DFT results

formula	case	method	result
α-cristobalite SiO2(101) with 4.9 single silanols per nm²	etch step (*O)3SiF + HF(g) + iPrOH(g) → (*O)2SiF2 + *OH + CH3(CH(CH3)(OH))(g) (HF breaking the Si-O back bond, with iPrOH as the proton's relay), 1.63 nm² cell	r2SCAN+rVV10	length of the new Si-F bond in the product 1.58 Å; length of the new O-H bond in the product 0.96 Å
Si(100) 2×1 with both atoms of every dimer bearing one H	etch step (*Si)2SiF2 + F2(g) → (*Si)SiF3 + *SiF (F2 breaking the Si-Si back bond; once the site has reacted with 1 HF), in-plane supercell area: 1.18 nm2	r2SCAN+rVV10	length of the new Si-F bond in the product (shorter of two) 1.58 Å; length of the new Si-F bond in the product (longer of two) 1.65 Å